Relaxed structures from a DFT study of one N2 molecule in amorphous SiOₓ with x = 1.75 (modelled as Si40O70)

They can include metastable forms, forms that only their symmetry keeps from distorting, and reference structures, such as a clean host or a free molecule. Many lattices were held, and may come from another functional. Learned potentials proposed many of the starting structures, and made any amorphous part.

A cell of the film with one added N2 (2 N, 70 O and 40 Si atoms), relaxed in r2SCAN+rVV10:
112
Lattice="11.6519 -0.2501 0.1872 -0.25 11.7529 0.1363 0.1864 0.1357 11.909" pbc="T T T"
O 5.387 3.044 0.188
O 11.428 2.78 0.534
Si 6.367 8.538 0.711
O 7.869 3.717 0.973
O 2.207 7.106 1.017
Si 11.213 4.267 1.172
O 7.876 8.444 1.303
Si 2.755 1.562 1.591
Si 9.032 4.495 1.817
O 1.265 0.966 1.925
O 8.701 6.066 2.011
O 5.376 8.257 1.971
O 2.919 3.039 2.256
O 0.302 4.694 2.416
Si 8.685 7.624 2.428
O 4.145 10.451 2.438
Si 2.174 7.854 2.471
O 10.156 8.278 2.486
O 1.073 9.056 2.507
Si 4.211 0.208 2.841
Si 4.209 8.894 2.906
Si 0.217 0.675 3.143
O 5.653 0.938 3.081
O 10.705 1.55 3.34
O 9.137 3.756 3.257
Si 11.266 9.083 3.34
O 11 10.683 3.324
O 1.706 6.717 3.534
Si 2.959 3.743 3.718
Si 1.177 5.18 3.683
O 8.163 1.4 3.781
O 4.37 4.545 3.839
O 7.981 7.759 3.881
Si 9.455 2.355 3.984
O 3.493 0.054 4.312
Si 6.625 1.449 4.262
O 6.691 5.523 4.528
O 4.572 8.8 4.49
O 0.984 0.788 4.578
O 6.269 2.946 4.755
O 11.234 8.456 4.83
O 2.935 2.569 4.854
Si 5.596 4.393 4.887
O 0.24 5.166 5.028
Si 7.182 6.979 5.06
Si 2.495 1.017 5.157
O 9.716 2.755 5.532
O 6.5 0.481 5.551
Si 5.329 8.183 5.793
O 2.474 5.485 6.222
O 8.203 6.725 6.306
O 4.994 4.626 6.386
Si 0.88 5.668 6.439
Si 11.145 8.216 6.423
O 4.357 7.176 6.612
O 0.455 7.213 6.706
O 5.645 9.345 6.884
O -0.056 9.902 6.877
Si 7.193 0.437 7.02
O 8.756 0.877 7
Si 3.897 5.676 6.961
Si 9.6 2.253 7.056
Si 9.026 7.774 7.265
O 8.232 9.214 7.32
Si 2.533 0.917 7.476
O 11.085 2.03 7.666
O 2.072 2.477 7.708
O 0.472 4.682 7.661
Si 6.862 9.976 7.751
O 6.387 1.484 7.988
O 8.797 3.278 8.027
Si 0.657 3.135 8.13
O 3.946 0.576 8.203
Si 0.008 10.61 8.324
O 1.187 11.696 8.305
O 3.671 5.447 8.531
Si 5.181 1.226 9.036
O 10.275 11.059 9.033
Si 8.925 6.897 9.411
O 0.284 9.421 9.39
O 6.628 9.814 9.364
Si 8.797 3.842 9.54
O 9.361 5.344 9.477
O 4.61 2.556 9.73
O 0.625 3.022 9.739
O 7.377 7.029 9.881
Si 3.572 5.899 10.072
O 5.791 0.256 10.196
O 7.35 3.801 10.27
O 2.21 6.734 10.346
O 4.8 6.899 10.381
O 9.758 3.001 10.511
O 9.901 7.651 10.454
Si 6.695 10.898 10.582
Si 9.8 11.308 10.582
O 8.194 11.553 10.611
Si 11.034 8.719 10.851
Si 11.149 2.359 11.003
O 3.58 4.568 11.009
O 10.88 0.776 11.088
Si 6.262 6.995 11.066
Si 4.209 3.083 11.204
N 3.287 9.949 11.155
O 10.254 10.008 11.446
N 2.515 10.69 11.459
Si 1.365 6.996 11.699
O 0.427 8.306 11.674
Si 6.876 4.098 11.807
O 3.202 2.016 11.915
O 6.467 5.648 11.949
O 0.402 5.72 11.878
O 6.382 10.164 11.982

A cell of the film with one added N2 (2 N, 70 O and 40 Si atoms), relaxed in r2SCAN+rVV10:
112
Lattice="11.6519 -0.2501 0.1872 -0.25 11.7529 0.1363 0.1864 0.1357 11.909" pbc="T T T"
O 5.393 3.033 0.174
O 11.438 2.769 0.521
Si 6.374 8.527 0.694
O 7.873 3.705 0.964
O 2.21 7.091 1.001
Si 11.219 4.256 1.156
O 7.882 8.429 1.288
Si 2.764 1.55 1.576
Si 9.039 4.482 1.804
O 1.275 0.949 1.91
O 8.708 6.053 2
O 5.381 8.245 1.953
O 2.923 3.028 2.239
O 0.311 4.689 2.398
Si 8.692 7.612 2.413
O 4.154 10.442 2.421
Si 2.181 7.845 2.452
O 10.163 8.266 2.468
O 1.078 9.046 2.488
Si 4.222 0.199 2.825
Si 4.216 8.884 2.887
Si 0.227 0.662 3.13
O 5.664 0.929 3.063
O 9.148 3.743 3.244
O 10.717 1.539 3.328
Si 11.272 9.07 3.324
O 11.007 10.671 3.313
O 1.716 6.709 3.52
Si 2.967 3.733 3.701
Si 1.187 5.172 3.665
O 8.174 1.388 3.77
O 4.381 4.531 3.819
O 7.989 7.748 3.867
Si 9.466 2.344 3.972
Si 6.635 1.438 4.247
O 3.506 0.045 4.296
O 6.7 5.512 4.51
O 4.579 8.788 4.471
O 0.996 0.774 4.564
O 6.279 2.935 4.74
O 2.942 2.56 4.838
O 11.242 8.438 4.812
Si 5.605 4.382 4.869
O 0.249 5.155 5.01
Si 7.189 6.967 5.045
Si 2.506 1.007 5.142
O 6.505 0.469 5.534
O 9.727 2.745 5.519
Si 5.334 8.172 5.776
O 2.481 5.472 6.207
O 8.207 6.711 6.292
O 5.003 4.619 6.367
Si 0.887 5.655 6.422
Si 11.151 8.202 6.405
O 4.361 7.168 6.596
O 0.462 7.199 6.69
Si 3.904 5.666 6.944
O 5.652 9.335 6.865
O -0.053 9.891 6.855
Si 7.201 0.424 7.003
O 8.764 0.864 6.98
Si 9.608 2.239 7.043
Si 9.033 7.76 7.249
O 8.238 9.2 7.303
Si 2.542 0.903 7.461
O 0.479 4.668 7.643
O 11.093 2.015 7.653
O 2.079 2.462 7.695
Si 6.869 9.964 7.733
O 6.396 1.471 7.973
O 8.804 3.26 8.017
Si 0.665 3.122 8.115
O 3.955 0.562 8.188
Si 0.014 10.595 8.303
O 1.198 11.677 8.285
O 3.68 5.435 8.515
Si 5.19 1.213 9.021
O 10.285 11.05 9.014
O 6.637 9.803 9.347
Si 8.93 6.883 9.396
O 0.281 9.399 9.363
Si 8.804 3.828 9.529
O 9.367 5.331 9.459
O 4.619 2.543 9.714
O 0.633 3.015 9.724
O 7.381 7.015 9.864
Si 3.578 5.886 10.056
O 5.8 0.245 10.181
O 7.357 3.789 10.26
O 2.216 6.72 10.329
O 4.805 6.887 10.368
O 9.903 7.636 10.443
O 9.766 2.991 10.503
Si 6.706 10.888 10.566
Si 9.81 11.298 10.564
O 8.204 11.545 10.591
Si 11.038 8.705 10.831
Si 11.158 2.348 10.989
O 3.586 4.554 10.992
Si 6.268 6.983 11.05
O 10.891 0.765 11.071
Si 4.216 3.07 11.188
N 3.291 9.948 11.187
N 2.471 10.694 11.284
O 10.261 9.996 11.425
Si 1.37 6.984 11.681
O 0.435 8.297 11.653
Si 6.882 4.087 11.796
O 3.21 2.001 11.899
O 6.474 5.638 11.935
O 0.403 5.71 11.858
O 6.398 10.153 11.965

A cell of the film with one added N2 (2 N, 70 O and 40 Si atoms), relaxed in r2SCAN+rVV10:
112
Lattice="11.6519 -0.2501 0.1872 -0.25 11.7529 0.1363 0.1864 0.1357 11.909" pbc="T T T"
O 5.375 3.04 0.211
O 11.454 2.756 0.547
Si 6.355 8.508 0.691
O 7.848 3.714 1.022
O 2.194 7.109 1.002
Si 11.215 4.244 1.177
O 7.872 8.359 1.242
N 8.737 -0.165 1.492
Si 2.765 1.562 1.611
Si 9.042 4.475 1.841
O 1.274 0.968 1.955
O 8.75 6.051 2.039
O 5.378 8.257 1.967
O 2.928 3.045 2.26
O 0.31 4.686 2.415
Si 8.684 7.615 2.415
O 4.164 10.46 2.443
N 8.064 10.925 2.414
Si 2.17 7.859 2.455
O 10.132 8.321 2.475
O 1.06 9.053 2.5
Si 4.234 0.216 2.853
Si 4.208 8.897 2.895
O 5.68 0.943 3.095
Si 0.231 0.681 3.179
O 9.158 3.761 3.291
Si 11.26 9.083 3.345
O 10.707 1.546 3.383
O 11.021 10.687 3.366
O 1.712 6.719 3.52
Si 2.963 3.753 3.721
Si 1.181 5.184 3.679
O 4.365 4.57 3.837
O 8.17 1.441 3.882
O 7.956 7.769 3.854
Si 9.478 2.376 4.04
O 3.514 0.063 4.322
Si 6.617 1.467 4.302
O 6.691 5.53 4.517
O 4.552 8.784 4.482
O 1.004 0.802 4.607
O 6.24 2.96 4.775
O 11.222 8.424 4.821
O 2.955 2.58 4.86
Si 5.587 4.414 4.888
O 0.238 5.176 5.019
Si 7.174 6.99 5.044
Si 2.52 1.028 5.17
O 6.467 0.496 5.583
O 9.765 2.788 5.579
Si 5.318 8.186 5.788
O 2.472 5.498 6.214
O 8.205 6.735 6.282
O 4.993 4.652 6.388
Si 0.876 5.668 6.433
Si 11.142 8.209 6.419
O 4.352 7.194 6.635
O 0.448 7.208 6.712
O 5.645 9.363 6.858
O -0.044 9.899 6.852
Si 7.195 0.443 7.036
O 8.757 0.885 6.987
Si 3.888 5.689 6.965
Si 9.612 2.25 7.088
Si 9.02 7.774 7.256
O 8.229 9.216 7.307
Si 2.544 0.915 7.482
O 0.471 4.672 7.647
O 11.089 2.012 7.711
O 2.079 2.473 7.719
Si 6.86 9.977 7.738
O 6.404 1.481 8.024
Si 0.667 3.136 8.141
O 8.8 3.256 8.068
O 3.956 0.573 8.208
Si 0.013 10.602 8.302
O 1.194 11.688 8.294
O 3.648 5.43 8.529
O 10.273 11.046 8.998
Si 5.185 1.216 9.055
O 6.613 9.797 9.347
Si 8.903 6.896 9.401
O 0.276 9.409 9.366
O 9.344 5.346 9.478
Si 8.799 3.84 9.573
O 4.614 2.544 9.749
O 0.644 3.054 9.752
O 7.353 7.016 9.868
Si 3.546 5.875 10.071
O 5.781 0.233 10.209
O 7.356 3.781 10.308
O 2.185 6.709 10.34
O 4.775 6.876 10.378
O 9.878 7.662 10.437
Si 9.799 11.31 10.546
O 9.777 3.032 10.555
Si 6.694 10.879 10.565
O 8.19 11.543 10.562
Si 11.024 8.719 10.829
O 10.895 0.78 11.027
Si 11.167 2.363 11.005
O 3.561 4.548 11.014
Si 6.24 6.974 11.053
Si 4.201 3.07 11.22
O 10.253 10.017 11.421
Si 1.344 6.99 11.692
O 0.412 8.304 11.656
Si 6.87 4.087 11.838
O 3.198 1.996 11.929
O 0.377 5.717 11.884
O 6.46 5.64 11.952
O 6.395 10.137 11.963

A cell of the film with one added N2 (2 N, 70 O and 40 Si atoms), relaxed in r2SCAN+rVV10:
112
Lattice="11.6519 -0.2501 0.1872 -0.25 11.7529 0.1363 0.1864 0.1357 11.909" pbc="T T T"
O 5.39 3.022 0.179
O 11.474 2.784 0.508
Si 6.378 8.528 0.727
O 7.881 3.679 0.957
O 2.227 7.118 1.034
Si 11.238 4.262 1.156
O 7.885 8.438 1.322
Si 2.746 1.573 1.592
Si 9.053 4.471 1.773
O 1.247 0.999 1.927
O 8.74 6.051 1.896
O 5.381 8.246 1.983
O 2.93 3.054 2.245
O 0.306 4.689 2.412
Si 8.718 7.58 2.4
O 4.157 10.456 2.438
Si 2.187 7.861 2.489
O 10.175 8.266 2.476
O 1.087 9.064 2.524
Si 4.187 0.207 2.844
Si 4.224 8.901 2.915
Si 0.193 0.687 3.135
O 5.608 0.966 3.111
O 9.152 3.794 3.244
O 10.658 1.541 3.329
Si 11.272 9.086 3.335
O 11.005 10.686 3.292
O 1.703 6.719 3.54
N 7.481 10.413 3.508
Si 2.951 3.743 3.716
Si 1.173 5.182 3.682
O 8.112 1.481 3.775
O 4.356 4.552 3.861
O 8.048 7.614 3.869
Si 9.434 2.389 3.976
O 3.444 0.03 4.3
Si 6.586 1.469 4.289
N 8.225 10.398 4.334
O 4.603 8.813 4.494
O 0.947 0.803 4.577
O 6.686 5.487 4.569
O 2.921 2.556 4.837
O 6.212 2.937 4.827
O 11.223 8.477 4.831
Si 5.563 4.39 4.927
O 0.234 5.172 5.027
Si 2.464 1.011 5.148
Si 7.204 6.938 5.072
O 9.707 2.781 5.521
O 6.495 0.478 5.563
Si 5.358 8.18 5.789
O 2.467 5.512 6.224
O 8.199 6.712 6.344
O 4.966 4.629 6.421
Si 0.872 5.682 6.436
Si 11.138 8.229 6.423
O 4.374 7.186 6.608
O 0.451 7.226 6.701
O 5.681 9.34 6.877
O -0.067 9.915 6.881
Si 7.201 0.434 7.027
O 8.76 0.887 6.983
Si 9.602 2.263 7.042
Si 3.883 5.699 6.974
Si 9.037 7.762 7.288
O 8.254 9.204 7.362
Si 2.525 0.924 7.465
O 11.093 2.035 7.633
O 2.079 2.491 7.686
O 0.469 4.691 7.657
Si 6.883 9.973 7.763
O 6.396 1.469 8.007
O 8.807 3.281 8.025
Si 0.66 3.14 8.109
O 3.943 0.577 8.179
Si -0.003 10.627 8.326
O 1.17 11.722 8.305
O 3.651 5.475 8.541
Si 5.172 1.212 9.036
O 10.261 11.07 9.039
Si 8.954 6.886 9.434
O 0.284 9.442 9.392
O 6.629 9.811 9.372
Si 8.805 3.831 9.543
O 9.379 5.33 9.498
O 4.599 2.543 9.725
O 0.625 3.005 9.715
O 7.409 7.026 9.912
Si 3.582 5.906 10.087
O 5.768 0.237 10.2
O 7.353 3.789 10.262
O 2.232 6.753 10.368
O 4.824 6.893 10.391
O 9.762 2.981 10.512
O 9.943 7.63 10.473
Si 6.685 10.893 10.592
Si 9.789 11.308 10.591
O 8.183 11.556 10.627
Si 11.051 8.728 10.858
Si 11.161 2.348 10.993
O 3.589 4.564 11.01
O 10.883 0.768 11.101
Si 6.284 6.979 11.085
Si 4.206 3.074 11.2
O 10.24 10.002 11.447
Si 1.383 7.021 11.716
O 0.461 8.343 11.683
Si 6.881 4.074 11.802
O 3.193 2.011 11.912
O 0.413 5.749 11.889
O 6.476 5.624 11.957
O 6.377 10.146 11.987

A cell of the film with one added N2 (2 N, 70 O and 40 Si atoms), relaxed in r2SCAN+rVV10:
112
Lattice="11.6519 -0.2501 0.1872 -0.25 11.7529 0.1363 0.1864 0.1357 11.909" pbc="T T T"
O 5.421 3.073 0.211
O 11.463 2.808 0.557
Si 6.4 8.565 0.734
O 7.903 3.746 0.998
O 2.244 7.138 1.038
Si 11.249 4.295 1.195
O 7.908 8.473 1.325
Si 2.791 1.588 1.613
Si 9.068 4.524 1.84
O 1.3 0.994 1.948
O 8.736 6.095 2.034
O 5.408 8.282 1.992
O 2.953 3.066 2.275
O 0.339 4.722 2.438
Si 8.718 7.653 2.45
Si 2.209 7.885 2.493
O 10.189 8.307 2.509
O 1.106 9.085 2.53
O 4.187 10.481 2.462
Si 4.248 0.238 2.864
Si 4.245 8.923 2.929
O 5.687 0.971 3.104
Si 0.253 0.703 3.166
O 9.174 3.786 3.281
O 11.033 10.712 3.347
O 10.742 1.58 3.365
Si 11.299 9.112 3.363
O 1.743 6.746 3.555
Si 2.996 3.77 3.737
Si 1.215 5.208 3.704
O 8.199 1.43 3.803
O 4.41 4.566 3.858
O 8.012 7.787 3.902
Si 9.491 2.385 4.007
O 3.529 0.081 4.334
Si 6.662 1.477 4.286
O 6.727 5.55 4.55
O 4.608 8.826 4.512
O 1.02 0.812 4.601
O 6.307 2.973 4.785
O 2.968 2.596 4.875
Si 5.632 4.419 4.91
O 11.269 8.486 4.854
O 0.276 5.195 5.048
Si 7.216 7.006 5.083
Si 2.53 1.044 5.179
O 6.537 0.505 5.571
O 9.751 2.784 5.555
Si 5.363 8.21 5.817
O 2.508 5.512 6.244
O 8.239 6.752 6.327
O 5.029 4.657 6.407
Si 11.18 8.244 6.446
Si 0.914 5.696 6.46
O 4.39 7.206 6.636
O 0.49 7.24 6.728
O 5.68 9.373 6.907
O -0.02 9.929 6.902
Si 7.228 0.464 7.042
O 8.791 0.904 7.023
Si 3.931 5.704 6.983
Si 9.634 2.281 7.08
Si 9.061 7.801 7.287
O 8.266 9.24 7.343
Si 2.567 0.946 7.498
O 11.119 2.057 7.689
O 2.106 2.507 7.729
O 0.505 4.71 7.682
Si 6.897 10.004 7.774
O 6.42 1.512 8.007
O 8.83 3.305 8.051
O 3.979 0.604 8.227
Si 0.691 3.164 8.152
Si 0.043 10.639 8.348
O 1.22 11.727 8.328
O 3.704 5.473 8.553
Si 5.216 1.255 9.058
O 10.308 11.085 9.056
Si 8.96 6.924 9.433
O 0.323 9.453 9.416
O 6.665 9.842 9.388
O 9.396 5.371 9.5
Si 8.831 3.869 9.564
O 4.647 2.585 9.752
O 0.66 3.052 9.76
O 7.413 7.057 9.904
Si 3.606 5.926 10.094
O 5.829 0.286 10.217
O 7.384 3.829 10.295
O 2.245 6.762 10.368
O 4.836 6.925 10.402
O 9.793 3.028 10.535
O 9.938 7.679 10.474
Si 6.729 10.926 10.606
Si 9.835 11.335 10.606
O 8.229 11.579 10.638
Si 11.07 8.747 10.873
Si 11.184 2.387 11.025
O 3.613 4.595 11.032
O 10.917 0.804 11.109
Si 6.297 7.022 11.087
N 3.306 9.973 11.07
Si 4.243 3.111 11.226
O 10.289 10.035 11.47
N 2.606 10.694 11.549
Si 1.401 7.024 11.721
O 0.463 8.335 11.697
Si 6.91 4.126 11.832
O 3.237 2.042 11.936
O 0.438 5.749 11.901
O 6.503 5.677 11.972
O 6.411 10.19 12.003

A cell of the film with one added N2 (2 N, 70 O and 40 Si atoms), relaxed in r2SCAN+rVV10:
112
Lattice="11.6519 -0.2501 0.1872 -0.25 11.7529 0.1363 0.1864 0.1357 11.909" pbc="T T T"
O 5.309 3.051 0.186
O 11.384 2.76 0.521
Si 6.291 8.517 0.661
O 7.782 3.729 0.995
O 2.13 7.123 0.969
Si 11.15 4.248 1.151
O 7.808 8.364 1.21
N 8.697 -0.099 1.439
Si 2.702 1.57 1.586
Si 8.977 4.485 1.815
O 1.211 0.978 1.931
O 5.313 8.265 1.936
O 8.692 6.061 2.016
O 2.868 3.052 2.236
N 8.009 10.965 2.329
O 0.246 4.685 2.39
Si 8.619 7.627 2.387
Si 2.104 7.869 2.424
O 10.065 8.337 2.447
O 4.1 10.467 2.419
O 0.995 9.063 2.471
Si 4.171 0.223 2.827
Si 4.144 8.903 2.868
O 5.618 0.948 3.068
Si 0.168 0.692 3.155
O 9.091 3.768 3.264
Si 11.195 9.094 3.318
O 10.957 10.698 3.343
O 10.646 1.557 3.361
O 1.645 6.726 3.486
Si 1.117 5.191 3.649
Si 2.901 3.762 3.695
O 4.302 4.581 3.81
O 7.888 7.783 3.824
O 8.108 1.446 3.858
Si 9.414 2.386 4.016
O 3.452 0.073 4.297
Si 6.555 1.474 4.275
O 6.63 5.538 4.486
O 4.488 8.786 4.454
O 0.942 0.812 4.583
O 6.177 2.969 4.744
O 2.893 2.591 4.836
O 11.156 8.431 4.792
Si 5.525 4.423 4.859
O 0.177 5.185 4.991
Si 7.112 6.998 5.015
Si 2.458 1.039 5.146
O 6.403 0.505 5.558
O 9.7 2.801 5.554
Si 5.256 8.193 5.762
O 2.412 5.508 6.183
O 8.146 6.742 6.249
O 4.934 4.662 6.359
Si 0.817 5.678 6.403
Si 11.081 8.217 6.39
O 4.292 7.203 6.613
O 0.389 7.218 6.682
O 5.583 9.373 6.828
O -0.103 9.907 6.822
Si 3.827 5.697 6.938
Si 7.132 0.453 7.01
O 8.693 0.898 6.963
Si 9.547 2.265 7.064
Si 8.958 7.78 7.228
O 8.167 9.221 7.279
Si 2.48 0.924 7.458
O 0.411 4.684 7.617
O 11.023 2.026 7.689
O 2.013 2.481 7.698
Si 6.799 9.986 7.71
O 6.339 1.491 7.996
O 8.734 3.272 8.042
Si 0.603 3.149 8.116
O 3.891 0.582 8.183
Si -0.05 10.608 8.273
O 1.13 11.695 8.268
O 3.583 5.434 8.5
Si 5.121 1.224 9.028
O 10.208 11.048 8.965
O 0.212 9.415 9.338
O 6.552 9.805 9.32
Si 8.836 6.903 9.373
Si 8.734 3.85 9.549
O 9.285 5.356 9.463
O 4.55 2.552 9.724
O 0.576 3.079 9.727
O 7.283 7.018 9.834
Si 3.48 5.882 10.042
O 5.719 0.241 10.18
O 7.289 3.795 10.281
O 2.117 6.715 10.309
O 4.706 6.886 10.348
O 9.802 7.681 10.407
O 9.706 3.035 10.53
Si 6.633 10.889 10.537
Si 9.739 11.319 10.513
O 8.129 11.553 10.533
Si 10.956 8.728 10.8
O 10.841 0.789 10.985
Si 11.102 2.373 10.976
O 3.496 4.557 10.987
Si 6.172 6.984 11.022
Si 4.137 3.079 11.194
O 10.194 10.03 11.394
O 0.339 8.305 11.627
Si 1.278 6.996 11.662
Si 6.803 4.101 11.812
O 3.134 2.005 11.903
O 0.318 5.719 11.86
O 6.392 5.653 11.925
O 6.334 10.148 11.935

A cell of the film with one added N2 (2 N, 70 O and 40 Si atoms), relaxed in r2SCAN+rVV10:
112
Lattice="11.7108 -0.0934 -0.024 -0.0935 11.9076 -0.0671 -0.0239 -0.0672 11.7924" pbc="T T T"
Si 10.568 4.687 -0.005
O 1.147 8.416 -0.003
O 2.14 5.921 0.227
Si 7.894 5.989 0.164
O 11.227 6.174 0.153
O 0.192 1.28 0.406
O 4.132 4.184 0.407
O 9.012 4.838 0.417
Si 8.366 0.305 0.528
Si 5.741 3.979 0.513
O 6.45 5.426 0.597
O 10.604 10.033 0.716
O 6.856 11.482 0.834
Si 6.288 9.955 0.854
O 11.338 3.685 0.973
O 8.253 7.308 1.003
Si 0.33 2.431 1.524
O 4.815 9.907 1.542
O 1.921 2.643 1.748
O 8.942 0.985 1.888
O 5.985 3.22 1.931
Si 7.737 8.492 1.976
Si 10.489 9.842 2.329
O 2.662 8.667 2.585
O 9.048 9.174 2.649
O 11.241 1.874 2.842
O -0.014 8.984 2.818
Si 3.852 9.763 2.82
Si 2.824 3.06 3.042
Si 9.992 0.871 3.132
O 3.153 11.201 3.101
O 10.511 11.268 3.106
O 6.842 7.849 3.161
Si 5.1 3.585 3.261
O 2.109 4.436 3.511
Si 1.327 8.414 3.504
O 5.161 5.194 3.554
O 1.093 6.842 3.847
O 2.653 1.794 4.061
O 4.791 9.312 4.074
Si 3.308 0.363 4.388
O 9.212 1.272 4.503
Si 5.92 8.188 4.453
O 5.725 2.895 4.596
Si 1.887 5.62 4.567
O 4.879 0.479 4.765
Si 4.895 6.139 4.863
O 1.596 9.227 4.858
N 9.41 6.279 4.972
O 3.287 6.243 5.099
Si 5.857 1.552 5.511
N 9.827 7.192 5.452
O 2.339 11.703 5.547
O 6.927 8.786 5.591
Si 8.146 0.943 5.705
O 1.107 4.88 5.779
O 8.098 11.22 5.768
Si 1.987 10.216 6.044
O 5.51 5.404 6.158
Si 7.218 10.087 6.512
O 3.299 9.603 6.784
O 5.769 10.74 6.823
O 5.236 1.763 7.028
O 0.725 10.328 7.035
O 8.591 1.678 7.114
Si 0.942 4.51 7.349
O 7.188 3.882 7.436
Si 6.273 5.202 7.539
O 0.865 7.734 7.491
O 11.121 3.965 7.587
Si 4.462 10.29 7.659
O 1.794 3.231 7.916
O 7.184 6.507 7.851
O 7.956 9.726 7.893
Si 0.343 9.164 8.08
Si 8.222 2.863 8.207
Si 1.494 6.501 8.348
O 10.475 9.064 8.261
O 3.894 11.665 8.294
Si 4.758 1.18 8.472
O 3.119 6.652 8.471
O 9.628 5.815 8.575
Si 10.028 4.239 8.743
O 5.202 5.021 8.74
O 4.959 9.224 8.743
Si 8.361 6.761 8.948
Si 8.988 8.963 8.874
O 3.737 2.178 9.207
Si 2.178 2.553 9.345
O 1.164 9.455 9.427
O 6.026 0.981 9.47
Si 4.151 5.957 9.541
O 1.289 1.26 9.77
O 0.867 6.603 9.84
Si 7.083 2.048 10.113
O 10.63 4.056 10.258
O 4.922 7.162 10.318
Si 4.799 8.77 10.275
O 10.886 11.438 10.323
O 7.815 6.262 10.387
O 8.998 9.627 10.358
O 2.045 3.646 10.546
O 3.381 9.268 10.849
Si 0.639 0.335 10.937
Si 1.799 9.541 10.898
O 6.259 3.135 11.005
O 6.019 9.392 11.119
O 8.091 1.349 11.169
Si 3.031 4.784 11.184
Si 9.782 10.704 11.29
Si 0.904 6.78 11.444
O 1.548 11.063 11.4

A cell of the film with one added N2 (2 N, 70 O and 40 Si atoms), relaxed in r2SCAN+rVV10:
112
Lattice="11.7108 -0.0934 -0.024 -0.0935 11.9076 -0.0671 -0.0239 -0.0672 11.7924" pbc="T T T"
Si 10.562 4.688 -0.006
O 1.152 8.41 0.006
O 2.133 5.911 0.236
Si 7.89 5.983 0.16
O 11.222 6.174 0.156
O 0.188 1.275 0.407
O 4.129 4.176 0.412
O 9.008 4.837 0.428
Si 8.361 0.298 0.522
Si 5.738 3.973 0.516
O 6.446 5.421 0.593
O 10.604 10.03 0.711
O 6.848 11.481 0.83
Si 6.281 9.953 0.85
O 11.335 3.682 0.964
O 8.244 7.309 0.991
Si 0.325 2.429 1.522
O 4.809 9.901 1.541
O 1.916 2.64 1.748
O 8.939 0.98 1.881
O 5.984 3.218 1.936
Si 7.732 8.491 1.968
Si 10.486 9.839 2.323
O 2.66 8.66 2.59
O 9.044 9.171 2.64
O 11.233 1.875 2.839
O -0.015 8.985 2.814
Si 3.851 9.753 2.824
Si 2.819 3.057 3.043
Si 9.986 0.868 3.126
O 3.151 11.192 3.105
O 10.506 11.265 3.102
O 6.838 7.843 3.152
Si 5.096 3.582 3.265
O 2.107 4.433 3.51
Si 1.321 8.409 3.504
O 5.159 5.19 3.561
O 1.083 6.838 3.843
O 2.646 1.787 4.059
O 4.794 9.302 4.075
Si 3.304 0.357 4.388
O 9.204 1.271 4.497
Si 5.927 8.178 4.452
O 5.723 2.892 4.601
Si 1.882 5.621 4.563
O 4.875 0.476 4.763
N 9.674 5.704 4.91
Si 4.89 6.135 4.869
O 1.584 9.223 4.859
N 8.564 5.634 4.953
O 3.28 6.261 5.081
Si 5.852 1.547 5.512
O 2.337 11.697 5.549
O 6.94 8.781 5.583
Si 8.141 0.941 5.703
O 1.123 4.873 5.784
O 8.099 11.217 5.769
Si 1.983 10.21 6.045
O 5.462 5.393 6.178
Si 7.215 10.082 6.507
O 3.294 9.594 6.783
O 5.763 10.73 6.81
O 5.232 1.754 7.029
O 0.724 10.324 7.041
O 8.587 1.68 7.108
O 7.175 3.878 7.432
Si 0.942 4.506 7.35
Si 6.255 5.194 7.543
O 0.865 7.73 7.496
O 11.12 3.959 7.585
Si 4.46 10.28 7.654
O 1.793 3.227 7.92
O 7.164 6.502 7.85
O 7.944 9.726 7.894
Si 0.333 9.158 8.08
Si 8.214 2.862 8.203
O 10.459 9.05 8.229
O 3.895 11.653 8.294
Si 1.493 6.495 8.353
Si 4.755 1.17 8.473
O 9.617 5.814 8.549
O 3.118 6.644 8.476
Si 10.022 4.24 8.734
O 4.962 9.212 8.735
O 5.2 5.009 8.76
Si 8.349 6.753 8.939
Si 8.979 8.955 8.866
O 3.734 2.167 9.21
Si 2.176 2.547 9.348
O 1.129 9.449 9.44
O 6.024 0.974 9.469
Si 4.147 5.951 9.551
O 1.285 1.254 9.77
O 0.868 6.6 9.846
Si 7.08 2.043 10.112
O 10.617 4.067 10.252
O 4.918 7.159 10.323
Si 4.794 8.767 10.268
O 10.881 11.438 10.32
O 7.819 6.244 10.38
O 9.005 9.616 10.351
O 2.043 3.638 10.55
O 3.372 9.269 10.83
Si 0.634 0.33 10.937
Si 1.79 9.537 10.899
O 6.256 3.123 11.011
O 6.01 9.395 11.114
O 8.093 1.341 11.161
Si 3.026 4.777 11.192
Si 9.779 10.698 11.285
O 1.542 11.059 11.401
Si 0.903 6.775 11.451
